DFT results

Compound & Space group & Theory & Electron mass (along c) [m_e] & Electron mass (along b) [m_e] & Electron mass (along a) [m_e] \\
\hline
orthorhombic K$_2$PdBrCl$_3$ & No. 38 & r2SCAN+rVV10 & 0.61 & 0.73 & 7.3 \\